Calculated properties

a-In–Ga–Zn–O with cation ratio In:Ga:Zn = 5:1:3, 24 Zn atoms, quenched sample no. 5, free of defects
functional: r2SCAN
remark: not checked against measurements; a learned potential made the glass
initial-state ΔBE(Zn 1s), avg. of the 17 atoms bonded to 4 O vs. avg. of all Zn: 0.08 eV
initial-state ΔBE(Zn 1s), avg. of the 7 atoms bonded to 5 O vs. avg. of all Zn: -0.18 eV

a-In–Ga–Zn–O with cation ratio In:Ga:Zn = 2:1:3, 36 Zn atoms, quenched sample no. 4, free of defects
functional: r2SCAN
remark: not checked against measurements; a learned potential made the glass
initial-state ΔBE(Zn 1s), avg. of the 28 atoms bonded to 4 O vs. avg. of all Zn: 0.04 eV
initial-state ΔBE(Zn 1s), avg. of the 8 atoms bonded to 5 O vs. avg. of all Zn: -0.13 eV